Calculated properties

Crystal; Symmetry; System; Theory; Remark; Result
Si₃C; Pmn2₁; -; DFT-HSE06; -; calculated VBM–CBM gap 0.0 eV
MoPt₂Co; P4/mmm; -; SevenNet-l3i5 (machine-learned potential); -; bulk modulus K 222 GPa
half-Heusler CuMgBi; F-43m; at 3 GPa; HISS; without LO-TO splitting; highest Γ-point phonon frequency 202 1/cm
BaCa₃ZnTe₅; Cm; -; DFT-HSE06; -; calculated VBM–CBM gap 2.1 eV